At the ωB97M-V//ωB97X-D3(BJ) level, the EI fragmentation NbBr + e⁻ → Br⁺ + Nb + 2e⁻ in the gas phase (remark: not checked against measurements; includes a large, rough spin-orbit shift) shows a thermodynamic threshold energy at 0 K of 15.54 eV.
At the B2GP-PLYP-D3(BJ)//ωB97X-D3(BJ) level, the gas-phase dissociative electron attachment e⁻ + O3 → O2 + O⁻ (parent molecule: ozone) (remark: not checked against measurements) shows a thermodynamic threshold energy at 0 K of -1.22 eV.